According to r2SCAN+U, MnVO4 [Cmcm] has a ΔEf of -2.19 eV/atom.
At the r2SCAN level, Hf3Pt2Si3 [Cmcm, orthorhombic] shows a ΔEf of -1.05 eV/atom.
According to r2SCAN, ZrIrIn [P-62m, hexagonal] has a ΔEf of -0.73 eV/atom.
According to r2SCAN+rVV10, BaAuBi [I41md] has a ΔEf of -0.85 eV/atom.
According to r2SCAN, Nb5Fe [P4/mmm, tetragonal] has a ΔEf of 0.03 eV/atom.
At the r2SCAN level, Pr2SiO4Te [Pbcm] shows a ΔEf of -3.15 eV/atom.
According to r2SCAN, LaMgOsO6 [P312, trigonal] has a ΔEf of -2.24 eV/atom.
According to r2SCAN, PrAgAs2 [Pnma, orthorhombic] has a ΔEf of -0.90 eV/atom.
At the r2SCAN level, AlCrS3 [Pnma, orthorhombic] shows a ΔEf of -1.17 eV/atom.
At the r2SCAN level, Sc2CuGa8 [P4/mmm, tetragonal] shows a ΔEf of -0.38 eV/atom.
According to r2SCAN, half-Heusler CoMnTe has a ΔEf of -0.15 eV/atom.
According to r2SCAN, MgNi2Ge2 [I4/mmm, tetragonal] has a ΔEf of -0.23 eV/atom.
At the r2SCAN level, Y2FeCo [Amm2, orthorhombic] shows a ΔEf of 0.01 eV/atom.
According to r2SCAN, CaMg2Zn6 [Immm] has a ΔEf of -0.13 eV/atom.
At the r2SCAN+rVV10 level, BaYAgSeS2 [Cmcm, orthorhombic] shows a ΔEf of -1.86 eV/atom.
According to r2SCAN, VIrPd2 [Amm2, orthorhombic] has a ΔEf of -0.28 eV/atom.